Formula & Space group & System & Functional & Result \\
\hline
C14 TaV$_2$ & - & neutral vanadium vacancy (Vac$_\text{V}$) (6-fold site), 36-atom host supercell, Ta-rich regime & DFT-r2SCAN & formation energy E$_f$ 2.66 eV \\
TiMoSi & P31m & Nb substituting for Ti, 1 in 9 & DFT-r2SCAN & electronic density of states near the Fermi level (within about 0.4 eV) 0.771 states/eV per atom \\